Simulation summary

Compound; Case; Method; Remark; Core-level C 1s binding energy (from the vacuum level of the adsorbate-free surface, calibrated to one measured line) [eV]
amorphous HfO2 with 6.7 OH per nm²; C atom (bonded to 3 F and C) of intact adsorbed CF3COOH, coverage 0.84 per nm²; r2SCAN ΔSCF on r2SCAN+rVV10 geometries; "its lab check passed, but had no case like this; one small patch, and a learned potential made the glass; at best metastable, as a reacted form is lower; a bond of the surface opens"; 296.63